Calculated properties

Calculations on the (0001) surface of Ti₃NbAl₂ in P3̄m1, No. 164 with r2SCAN+rVV10 yield a surface energy of 2.36 J/m2. With PBEsol, we obtain for the (022̄1) surface of SrSb₃O₆ in R3̄, No. 148 (remark: perhaps lowered by a distortion) a surface energy of 0.04 J/m2. With r2SCAN+rVV10, we obtain for the (1 1 1) surface of In₄As₃Te in I4̄2m, No. 121 a surface energy of 0.46 J/m2. Calculations on the (0 1 0) surface of Ga₃AsTeSe₂ in Cm, No. 8 with r2SCAN+rVV10 yield a surface energy of 0.55 J/m2. With r2SCAN+rVV10, we obtain for the (010) surface of In4Se3 in Pnnm a surface energy of 0.38 J/m2. Calculations on the (11-23) surface of Y3IrO6 in R-3 with r2SCAN (remark: may be polar) yield a surface energy of 1.48 J/m2. With r2SCAN, we obtain for the (100) surface of Tm4PdTl in F-43m a surface energy of 1.20 J/m2. With r2SCAN+U, we obtain for the (1 1 1) surface of nickel sulfate in Cmcm, No. 63 a surface energy of 0.71 J/m2. Calculations on the (1 1 0) surface of Na₃GaS₃ in P2₁/c, No. 14 with r2SCAN yield a surface energy of 0.34 J/m2. With r2SCAN, we obtain for the (1 1 4) surface of Sc₂TiPt₃ in Immm, No. 71 a surface energy of 1.68 J/m2. Calculations on the (0 1 0) surface of monocalcium phosphate in P1̄, No. 2 with r2SCAN+rVV10 (remark: may be polar) yield a surface energy of 0.62 J/m2. With PBEsol, we obtain for the (1 1 0) surface of sinoite (disilicon dinitride oxide) a surface energy of 1.93 J/m2.